Relaxed structures from a DFT study of the As vacancy at the Ga core of the Lomer edge dislocation in GaAs (F-43m)

They can include metastable forms and reference structures, such as a clean host or a free molecule. Learned potentials proposed many of the starting structures, and made any amorphous part.

The defect in the dipole's cell (As279Ga280, charge +2, net moment 0.8 μB), relaxed in r2SCAN:
559
Lattice="19.9079 -20.1493 -2.0116 19.9108 20.1493 1.9971 0 0 16.0337" pbc="T T T"
Ga 19.961 -18.004 -0.008
As 22.058 -16.567 -0.009
As 18.082 -16.513 -0.008
Ga 24.435 -12.279 -0.009
Ga 20.441 -12.248 -0.008
Ga 16.542 -12.139 -0.007
Ga 12.632 -11.987 -0.005
As 26.511 -10.876 -0.01
As 18.528 -10.752 -0.007
As 22.453 -10.811 -0.009
As 10.615 -10.683 -0.004
As 14.631 -10.675 -0.006
Ga 8.613 -6.713 -0.049
Ga 12.536 -6.637 0.022
Ga 16.466 -6.55 0.004
Ga 20.351 -6.471 -0.005
Ga 24.369 -6.464 -0.008
Ga 28.468 -6.373 -0.01
Ga 32.593 -6.372 -0.01
As 10.54 -5.319 0.046
As 6.77 -5.198 0.044
As 14.456 -5.208 0.008
As 18.326 -5.029 -0.004
As 22.3 -5.024 -0.007
As 26.35 -4.974 -0.01
As 34.711 -4.973 -0.012
As 30.531 -4.854 -0.012
Ga 11.874 -1.246 -0.012
Ga 5.561 -0.858 0.011
Ga 15.661 -0.818 -0.008
Ga 1.565 -0.747 0.004
Ga 19.677 -0.745 -0.007
Ga 23.722 -0.703 -0.008
Ga 37.343 -0.701 -0.012
Ga 27.821 -0.626 -0.01
Ga 33.245 -0.624 -0.012
As 19.576 -19.412 1.991
Ga 18.295 -15.096 1.995
Ga 22.265 -15.141 1.995
As 20.332 -13.673 1.995
As 24.353 -13.737 1.994
As 16.477 -13.518 1.997
Ga 18.523 -9.358 1.996
Ga 22.451 -9.364 1.995
Ga 26.5 -9.386 1.994
Ga 30.529 -9.39 1.994
Ga 10.596 -9.339 1.998
Ga 14.611 -9.328 1.996
As 8.603 -8.01 2.001
As 12.601 -8.013 1.998
As 16.563 -7.93 1.997
As 20.461 -7.897 1.996
As 24.458 -7.925 1.994
As 28.512 -7.87 1.994
Ga 10.007 -3.916 2.001
Ga 7.422 -3.813 2.002
Ga 14.16 -3.844 1.998
Ga 18.06 -3.62 1.996
Ga 22.089 -3.595 1.995
Ga 26.209 -3.521 1.994
Ga 34.868 -3.521 1.992
Ga 30.536 -3.365 1.993
As 12.069 -2.588 2.003
As 5.474 -2.296 2.003
As 15.949 -2.227 1.998
As 19.975 -2.155 1.997
As 24.029 -2.122 1.995
As 37.055 -2.124 1.99
As 28.219 -2.028 1.994
As 32.854 -2.029 1.992
Ga 13.038 1.929 2.002
Ga 8.238 1.952 2.002
Ga 4.07 2.098 2.003
Ga 17.17 2.099 1.999
Ga 21.187 2.14 1.997
Ga 25.13 2.198 1.996
Ga 35.933 2.203 1.989
Ga 28.798 2.673 1.992
Ga 32.266 2.676 1.992
As 10.63 3.133 2.001
As 6.261 3.468 2.002
As 14.987 3.472 2.002
As 19.093 3.58 2
As 23.068 3.629 1.998
As 26.773 3.923 1.993
As 34.289 3.927 1.991
As 30.531 4.271 1.991
Ga 8.605 7.735 2.001
Ga 12.635 7.732 2.001
Ga 16.71 7.867 2.001
Ga 20.703 7.896 1.999
Ga 24.595 7.997 1.996
Ga 28.51 8.159 1.991
As 10.62 9.254 2.001
As 14.635 9.27 2.001
As 18.693 9.334 2.001
As 22.615 9.392 1.998
As 26.506 9.46 1.995
Ga 24.677 13.602 2.016
Ga 16.782 13.685 2.002
Ga 20.796 13.677 2.005
As 18.85 15.126 2
As 22.821 15.117 2.004
Ga 19.96 -18.009 3.996
As 22.059 -16.574 3.993
As 18.083 -16.516 3.997
Ga 24.435 -12.28 3.998
Ga 20.44 -12.249 3.999
Ga 16.542 -12.14 4
Ga 12.631 -11.987 4
As 26.511 -10.877 3.998
As 18.528 -10.752 3.999
As 22.452 -10.812 3.998
As 10.615 -10.683 4.001
As 14.631 -10.675 3.999
Ga 12.537 -6.638 3.973
Ga 16.466 -6.551 3.99
Ga 20.351 -6.472 3.997
Ga 24.369 -6.465 3.997
Ga 28.468 -6.373 3.997
Ga 32.593 -6.372 3.996
As 10.541 -5.321 3.957
As 6.77 -5.198 3.96
As 14.457 -5.208 3.99
As 18.326 -5.03 3.996
As 22.301 -5.024 3.998
As 26.35 -4.974 3.998
As 34.711 -4.973 3.996
As 30.531 -4.854 3.998
Ga 11.873 -1.248 4.016
Ga 5.561 -0.859 3.995
Ga 15.661 -0.818 4.004
Ga 1.566 -0.747 4.003
Ga 19.677 -0.745 4
Ga 23.722 -0.703 3.999
Ga 37.343 -0.701 3.993
Ga 27.821 -0.626 3.997
Ga 33.245 -0.624 3.995
As 7.723 0.539 3.981
As 13.479 0.541 4.002
As 3.705 0.678 3.994
As 17.541 0.691 4.001
As 21.576 0.738 4
As 25.62 0.81 3.999
As 35.445 0.812 3.991
As 29.288 1.336 3.996
As 31.777 1.338 3.995
Ga 10.618 4.66 4.013
Ga 6.415 4.92 4.003
Ga 14.825 4.916 4.008
Ga 18.88 5.005 4.004
Ga 22.849 5.044 4.001
Ga 26.682 5.295 3.997
Ga 34.379 5.299 3.994
Ga 30.53 5.569 3.995
As 8.586 6.228 4.006
As 12.654 6.225 4.006
As 16.794 6.41 4.006
As 20.815 6.471 4.004
As 24.667 6.62 3.999
As 28.519 6.828 3.997
As 32.539 6.829 3.995
Ga 14.648 10.762 4.005
Ga 18.694 10.781 4.004
Ga 22.618 10.785 4.001
Ga 26.521 10.807 3.999
As 16.689 12.222 4.004
As 20.682 12.248 4.002
As 24.576 12.212 4
As 12.638 12.279 4.005
Ga 23.182 16.517 4.001
Ga 19.098 16.555 4.002
As 21.243 17.981 4.001
Ga 8.613 -6.714 4.05
Ga 9.486 -1.017 4.335
As 19.558 -19.402 6.005
Ga 18.295 -15.098 6.002
Ga 22.264 -15.146 5.999
As 20.333 -13.676 6
As 24.351 -13.739 5.999
As 16.478 -13.519 6.003
Ga 10.619 -9.352 6.01
Ga 18.52 -9.355 6
Ga 22.451 -9.365 6.001
Ga 26.499 -9.386 6.002
Ga 30.529 -9.391 6.002
Ga 14.605 -9.315 5.993
As 8.606 -8.055 6.034
As 12.597 -7.991 5.984
As 16.561 -7.922 5.996
As 20.461 -7.897 6.001
As 24.458 -7.925 6.002
As 28.512 -7.87 6.002
Ga 10.59 -4.055 5.997
Ga 6.805 -3.891 5.992
Ga 14.374 -3.869 6.005
Ga 18.148 -3.626 6.005
Ga 22.124 -3.597 6.004
Ga 26.22 -3.52 6.002
Ga 34.839 -3.519 6.001
Ga 30.531 -3.36 6.002
As 12.417 -2.529 6.022
As 5.114 -2.215 6.016
As 16.095 -2.212 6.007
As 20.037 -2.148 6.004
As 24.053 -2.12 6.003
As 37.002 -2.118 5.997
As 28.223 -2.026 6.001
As 32.836 -2.025 5.999
Ga 8.203 1.927 6.03
Ga 13.033 1.916 6.018
Ga 4.069 2.084 6.005
Ga 17.168 2.095 6.008
Ga 21.186 2.138 6.004
Ga 25.13 2.197 6.003
Ga 35.933 2.201 5.996
Ga 28.797 2.673 6
Ga 32.266 2.675 5.999
As 10.617 3.121 6.013
As 6.253 3.466 6.002
As 14.983 3.464 6.009
As 19.092 3.577 6.007
As 23.067 3.628 6.005
As 26.773 3.924 6.001
As 34.289 3.927 5.998
As 30.531 4.271 5.999
Ga 8.603 7.734 6.011
Ga 12.635 7.732 6.011
Ga 16.71 7.867 6.009
Ga 20.704 7.896 6.008
Ga 24.595 7.997 6.003
Ga 28.511 8.158 6.002
As 10.62 9.253 6.01
As 14.635 9.27 6.009
As 18.693 9.334 6.008
As 22.616 9.391 6.005
As 26.506 9.46 6.002
Ga 24.677 13.602 5.984
Ga 16.783 13.685 6.005
Ga 20.796 13.677 6
As 18.851 15.126 6.003
As 22.821 15.118 5.999
As 8.764 -2.534 6.057
Ga 19.952 -18.002 8.01
As 22.046 -16.563 8.008
As 18.076 -16.509 8.01
Ga 20.441 -12.251 8.006
Ga 24.436 -12.285 8.006
Ga 16.542 -12.136 8.004
Ga 12.638 -11.99 8.011
As 26.511 -10.878 8.006
As 18.53 -10.751 8.005
As 22.454 -10.814 8.006
As 10.622 -10.688 8.015
As 14.631 -10.668 7.999
Ga 8.623 -6.689 8.015
Ga 12.59 -6.68 8.007
Ga 16.495 -6.565 8.007
Ga 20.368 -6.478 8.008
Ga 24.377 -6.467 8.007
Ga 28.47 -6.373 8.006
Ga 32.587 -6.373 8.005
As 10.608 -5.369 8.013
As 6.727 -5.229 8.013
As 14.497 -5.226 8.011
As 18.351 -5.037 8.008
As 22.314 -5.027 8.007
As 26.355 -4.974 8.006
As 34.7 -4.974 8.004
As 30.529 -4.853 8.005
Ga 9.4 -1.215 8.049
Ga 11.829 -1.234 8.024
Ga 5.545 -0.824 8.019
Ga 15.675 -0.822 8.012
Ga 1.539 -0.745 8.016
Ga 19.689 -0.746 8.009
Ga 23.729 -0.703 8.008
Ga 37.328 -0.7 8.003
Ga 27.823 -0.625 8.006
Ga 33.238 -0.624 8.004
As 7.744 0.536 8.021
As 13.48 0.528 8.017
As 3.678 0.697 8.017
As 17.552 0.693 8.012
As 21.584 0.741 8.009
As 25.624 0.812 8.008
As 35.435 0.816 8.002
As 29.287 1.338 8.005
As 31.775 1.34 8.004
Ga 10.617 4.653 8.02
Ga 6.413 4.916 8.013
Ga 14.825 4.912 8.014
Ga 18.88 5.004 8.011
Ga 22.849 5.044 8.009
Ga 26.681 5.295 8.006
Ga 34.378 5.3 8.001
Ga 30.531 5.569 8.004
As 8.585 6.224 8.013
As 12.653 6.222 8.014
As 16.793 6.408 8.013
As 20.814 6.47 8.011
As 24.667 6.621 8.007
As 28.519 6.827 8.006
As 32.54 6.831 8.002
Ga 14.649 10.763 8.012
Ga 18.696 10.783 8.01
Ga 22.624 10.794 8.003
Ga 26.504 10.794 8.012
As 16.689 12.224 8.01
As 24.582 12.227 7.995
As 12.637 12.28 8.012
As 20.684 12.252 8.006
Ga 22.978 16.518 8.011
Ga 19.02 16.553 8.011
As 21.1 18.003 8.007
As 19.558 -19.403 10.014
Ga 18.293 -15.091 10.015
Ga 22.262 -15.143 10.017
As 20.332 -13.671 10.015
As 24.351 -13.738 10.015
As 16.475 -13.51 10.015
Ga 18.531 -9.362 10.012
Ga 22.457 -9.368 10.011
Ga 26.502 -9.387 10.01
Ga 30.528 -9.391 10.009
Ga 10.615 -9.341 10.014
Ga 14.626 -9.335 10.013
As 8.606 -8.027 10.018
As 12.621 -8.018 10.015
As 16.575 -7.933 10.013
As 20.47 -7.9 10.012
As 24.462 -7.927 10.011
As 28.512 -7.87 10.01
Ga 10.605 -4.039 10.017
Ga 6.827 -3.87 10.019
Ga 14.384 -3.867 10.015
Ga 18.159 -3.628 10.013
Ga 22.13 -3.598 10.012
Ga 26.223 -3.521 10.011
Ga 34.835 -3.52 10.009
Ga 30.531 -3.361 10.01
As 8.782 -2.525 10.018
As 12.434 -2.522 10.021
As 5.114 -2.216 10.02
As 16.107 -2.214 10.015
As 20.045 -2.149 10.014
As 24.057 -2.12 10.012
As 36.996 -2.118 10.007
As 28.225 -2.026 10.01
As 32.833 -2.025 10.008
Ga 8.19 1.932 10.019
Ga 13.038 1.918 10.018
Ga 4.056 2.103 10.021
Ga 17.173 2.098 10.016
Ga 21.189 2.14 10.013
Ga 25.131 2.198 10.013
Ga 35.929 2.203 10.006
Ga 28.797 2.674 10.009
Ga 32.266 2.677 10.009
As 10.616 3.118 10.018
As 6.244 3.475 10.019
As 14.987 3.466 10.019
As 19.096 3.58 10.018
As 23.068 3.629 10.014
As 26.772 3.924 10.01
As 34.288 3.929 10.007
As 30.53 4.271 10.009
Ga 8.603 7.732 10.017
Ga 12.635 7.731 10.017
Ga 16.71 7.866 10.016
Ga 20.704 7.898 10.013
Ga 24.591 7.993 10.014
Ga 28.512 8.159 10.009
As 10.619 9.252 10.017
As 14.635 9.271 10.016
As 18.692 9.335 10.015
As 22.616 9.396 10.009
As 26.502 9.455 10.016
Ga 24.641 13.578 10.011
Ga 16.77 13.681 10.016
Ga 20.774 13.669 10.015
As 18.829 15.121 10.014
As 22.788 15.107 10.014
Ga 19.96 -18.007 12.02
As 22.059 -16.573 12.022
As 18.082 -16.513 12.018
Ga 24.435 -12.279 12.017
Ga 20.439 -12.246 12.019
Ga 16.54 -12.134 12.023
Ga 12.638 -11.989 12.017
As 26.511 -10.876 12.016
As 22.452 -10.81 12.018
As 10.622 -10.687 12.015
As 14.63 -10.666 12.028
As 18.528 -10.748 12.022
Ga 8.624 -6.689 12.019
Ga 12.59 -6.68 12.021
Ga 16.495 -6.566 12.019
Ga 20.367 -6.478 12.017
Ga 24.377 -6.467 12.015
Ga 28.47 -6.373 12.015
Ga 32.587 -6.373 12.014
As 10.608 -5.368 12.023
As 6.727 -5.229 12.026
As 14.497 -5.226 12.02
As 18.351 -5.037 12.018
As 22.314 -5.027 12.017
As 26.355 -4.974 12.015
As 34.7 -4.974 12.013
As 30.529 -4.853 12.014
Ga 9.4 -1.215 11.987
Ga 11.829 -1.233 12.015
Ga 5.545 -0.824 12.021
Ga 15.674 -0.822 12.017
Ga 1.539 -0.745 12.025
Ga 19.689 -0.745 12.017
Ga 23.729 -0.703 12.017
Ga 37.328 -0.7 12.012
Ga 27.823 -0.626 12.015
Ga 33.238 -0.624 12.013
As 7.744 0.536 12.017
As 13.48 0.529 12.021
As 3.678 0.696 12.024
As 17.552 0.693 12.02
As 21.584 0.741 12.019
As 25.624 0.812 12.017
As 35.435 0.817 12.011
As 29.287 1.338 12.013
As 31.775 1.34 12.013
Ga 10.617 4.654 12.017
Ga 6.412 4.917 12.024
Ga 14.825 4.914 12.022
Ga 18.881 5.007 12.021
Ga 22.846 5.042 12.019
Ga 26.682 5.295 12.015
Ga 34.382 5.298 12.013
Ga 30.532 5.57 12.013
As 8.584 6.225 12.023
As 12.653 6.223 12.022
As 16.794 6.411 12.023
As 20.815 6.474 12.021
As 24.664 6.617 12.017
As 28.52 6.827 12.014
As 32.544 6.827 12.012
Ga 14.645 10.762 12.021
Ga 18.688 10.779 12.02
Ga 22.611 10.783 12.018
Ga 26.509 10.805 12.015
As 16.683 12.221 12.02
As 20.673 12.245 12.019
As 24.565 12.212 12.017
As 12.635 12.279 12.021
Ga 22.974 16.518 12.018
Ga 19.013 16.551 12.019
As 21.094 18.001 12.018
As 19.576 -19.411 14.026
Ga 18.296 -15.095 14.022
Ga 22.265 -15.141 14.021
As 20.333 -13.673 14.021
As 24.353 -13.736 14.021
As 16.478 -13.517 14.023
Ga 10.619 -9.352 14.019
Ga 18.519 -9.353 14.027
Ga 22.451 -9.363 14.022
Ga 26.5 -9.385 14.02
Ga 30.529 -9.39 14.019
Ga 14.604 -9.314 14.034
As 8.606 -8.055 14.002
As 12.596 -7.99 14.046
As 16.56 -7.921 14.032
As 20.461 -7.895 14.024
As 24.458 -7.924 14.021
As 28.512 -7.869 14.019
Ga 10.59 -4.054 14.036
Ga 6.805 -3.891 14.047
Ga 14.374 -3.87 14.024
Ga 18.148 -3.626 14.02
Ga 22.124 -3.597 14.02
Ga 26.22 -3.52 14.019
Ga 34.839 -3.519 14.017
Ga 30.531 -3.36 14.018
As 8.764 -2.534 13.979
As 12.417 -2.529 14.019
As 5.114 -2.215 14.024
As 16.095 -2.212 14.024
As 20.037 -2.148 14.023
As 24.052 -2.12 14.021
As 37.002 -2.118 14.017
As 28.223 -2.027 14.019
As 32.836 -2.025 14.018
Ga 8.202 1.928 14.008
Ga 13.033 1.917 14.017
Ga 4.068 2.085 14.034
Ga 17.169 2.096 14.024
Ga 21.186 2.138 14.023
Ga 25.13 2.197 14.022
Ga 35.933 2.201 14.017
Ga 28.798 2.674 14.018
Ga 32.267 2.675 14.017
As 10.617 3.122 14.024
As 6.252 3.467 14.035
As 14.983 3.465 14.028
As 19.092 3.579 14.026
As 23.066 3.628 14.025
As 26.773 3.923 14.019
As 34.29 3.927 14.018
As 30.531 4.271 14.017
Ga 8.603 7.735 14.025
Ga 12.635 7.733 14.024
Ga 16.71 7.868 14.026
Ga 20.704 7.899 14.027
Ga 24.591 7.994 14.019
Ga 28.512 8.16 14.017
As 10.62 9.254 14.026
As 14.635 9.272 14.026
As 18.692 9.336 14.027
As 22.616 9.396 14.028
As 26.502 9.455 14.015
Ga 24.642 13.578 14.023
Ga 16.77 13.681 14.025
Ga 20.774 13.669 14.023
As 18.829 15.121 14.023
As 22.788 15.107 14.022
Ga 9.487 -1.016 15.7
As 13.48 0.543 16.035
As 3.705 0.678 16.045
As 17.542 0.692 16.031
As 21.576 0.738 16.029
As 25.62 0.81 16.026
As 35.445 0.812 16.021
As 29.288 1.336 16.022
As 31.777 1.338 16.022
Ga 10.618 4.66 16.024
Ga 6.415 4.921 16.034
Ga 14.825 4.916 16.029
Ga 18.88 5.005 16.029
Ga 22.849 5.045 16.027
Ga 26.681 5.295 16.023
Ga 34.378 5.3 16.021
Ga 30.531 5.569 16.02
As 8.586 6.228 16.03
As 12.653 6.225 16.029
As 16.794 6.411 16.03
As 20.814 6.471 16.029
As 24.667 6.621 16.025
As 28.519 6.827 16.021
As 32.54 6.831 16.021
Ga 14.649 10.763 16.031
Ga 18.696 10.784 16.032
Ga 22.624 10.795 16.034
Ga 26.504 10.794 16.018
As 16.689 12.224 16.031
As 24.582 12.227 16.039
As 12.637 12.28 16.03
As 20.684 12.252 16.032
Ga 22.979 16.518 16.026
Ga 19.02 16.553 16.027
As 21.1 18.003 16.028
As 7.723 0.54 16.057
